Computed values

Within r2SCAN+rVV10, a surface O atom (bonded to Zn, and to N of the adsorbate; 0.3 Å above the adsorbate-free surface's top heavy atom) beside reacted NF3 (split into FN (on O) and 2 × F (on Zn)) on bare wurtzite ZnO(10-10) (coverage 0.75 per nm²) (remark: other products may be lower) is found to have a bond length d(O-Zn) of 2.28 angstrom and an O–N bond length to the adsorbate of 1.18 angstrom.